First-principles data

According to r2SCAN+rVV10, Mn incorporated on the In sublattice in cubic ordered In0.75Al0.25As in P-43m (ordered phase of the alloy) has an unpaired-electron count n_unp at a net charge of 0 of 4, an unpaired-electron count n_unp at a net charge of -1 of 5, a μ_Mn in the PAW sphere at defect charge state q = 0 of 3.97 μ_B and a μ_Mn in the PAW sphere at defect charge state q = -1 of 4.25 μ_B.
At the r2SCAN meta-GGA level, polar Pca2₁ HfO2 containing Mg on 6.25% of cation sites together with compensating O-site vacancies on 3.12% of O sites (in-plane cell vectors of the polar phase's (001) plane scaled by -2% biaxial strain, own orientation of lowest energy, one special quasi-random Hf30Mg2O62 cell) (remark: not checked against measurements) shows a ΔE vs. polar Pca21 film of -25.9 meV per formula unit.
At the r2SCAN+rVV10 level, the reaction Si-N + CH3OH → Si-OCH3 + H-N of one molecule with one Si-N bond in amorphous SiOCN with 11 at.% H (Si40O40N18C10H14 model) (product end of the path, representative 1.72 Å Si–N bond, Si with 2 O and 2 N, departing N with 3 Si at 122° and 127° to the bond) (remark: the glass is a bond-switching model; other bonds change too; the attacked bond doesn't fully break) shows an atoms-in-molecules (AIM) charge on the Si undergoing attack of 3.20 e, a Bader charge on the leaving N atom of -2.02 e, a QTAIM charge of the molecule's O atom of -1.43 e and a net Bader charge on the transferring H of 0.48 e.
At the RPBE on rescaled r2SCAN geometries level, Br at a vacancy trap on the Ti sublattice of tetragonal TiAlN2 in I4_1/amd (Br among 6 N, 3 Ti and 1 Al, with one Al atom shifted from its lattice site to one of Ti, including vacancy formation, Br2 gas as the Br source, removed Ti referred to pure Ti) (remark: not checked against measurements) shows a solution energy without ZPE correction of 9.65 eV and an E_sol incl. r2SCAN ZPE of 9.69 eV.
According to RPBE, the Ir(111) (A1)/TiSi(010) (FeB prototype) heterojunction (stack given from the bottom upwards, 15:3 matched surface cells, coherency strain up to 1.3%, azimuthal misorientation 8° between successive crystals' close-packed rows) (remark: the same calculation in r2SCAN missed its lab check; an idealized interface) has a work of adhesion between the lower Ir and the upper TiSi of 3.87 J m⁻².
At the HSE06-D3(BJ)//r2SCAN+rVV10 level, the reaction Sn(acnac)* + F* + Hacnac(g) → Sn(acnac)2* + HF(g) (acnac = 4-iminopent-2-en-2-olate) at a top Sn atom (originally bonded to 5 O and 1 F) on rutile SnO2(110) fluorinated to a coverage of 9.3 F atoms/nm² (surface area of 1.29 nm² per cell) (remark: not checked against measurements; a state may be metastable; crowded by its periodic images; sensitive to the slab's thickness) shows a ΔE of ligand uptake of 0.78 eV.
At the r2SCAN with HSE06 band edges level, As incorporated on the O sublattice in ordered Hf0.5Zr0.5O2 in Cmmm (Wyckoff 4g, CN = 1 (Hf) + 2 (Zr), ⟨d⟩ = 2.10 Å, best-case growth for incorporation, μ − μ(element) = 0 eV for As and -4.18 eV for O) (remark: the host itself is unstable; the chemical potentials are unsure; an unsure finite-size correction; not checked against measurements) shows an E_form at the VBM (q = +6) of -9.54 eV.
At the PBEsol on HSE06 geometries level, Al incorporated on the Hf sublattice next to N incorporated on the O sublattice in polar orthorhombic HfO2 in Pca2_1 (charge -1, spin 1/2, on the O site with 3 Hf at a mean 2.10 Å, about C1 symmetry, nucleus: O with 3 Hf at 2.02 to 2.16 Å, 2.69 Å from the atom with the most spin) (remark: the electron may be partly the host's own) shows an isotropic ¹⁷O hyperfine constant A_iso of -12.5 MHz, a ¹⁷O anisotropic HFCC A_aniso (A∥ = A_iso + 2A_aniso) of -8.98 MHz, an eQV_zz/h at the ¹⁷O nucleus of 1.44 MHz and a spin density integrated over the atom's Voronoi cell of 0.056 electrons.